Calculated properties

formula  symmetry  system  theory  remark  substitutional energy [eV]
monoclinic ordered Hf0.5Zr0.5S1.5Se0.5  Pm  Cl dopant on a S site (Cl_{S}) (site 3 of 3), 1 in every 12 substituted  PBE  doubtful: it includes the strain energy of another functional's geometry  -0.23
trigonal In2GaN3  P3m1  Sn dopant on an In site (Sn_{In}) (site 4 of 4), 1 in every 12 substituted  PBEsol  doubtful  0.16